Calculated properties

1. YTlNaCl5 [C2/c, #15]: r²SCAN+rVV10 mean Bader basin volume (Na) 10.1 Å³, mean Bader basin volume (Tl) 33.4 Å³, mean Bader basin volume (Y) 13.9 Å³, mean Bader basin volume (Cl) 35.1 Å³
2. ErNiGe2 [Immm]: r2SCAN meta-GGA mean Bader basin volume (Er) 15.5 Å³, mean Bader basin volume (Ni) 14.3 Å³, mean Bader basin volume (Ge) 19.3 Å³
3. IrInGe [Pnma]: r2SCAN meta-GGA mean Bader basin volume (Ir) 21.3 Å³, mean Bader basin volume (In) 16.5 Å³, mean Bader basin volume (Ge) 14.5 Å³
4. Zn17Ti2 [R-3m, #166]: r2SCAN meta-GGA mean Bader basin volume (Ti) 13.5 Å³, mean Bader basin volume (Zn) 14.5 Å³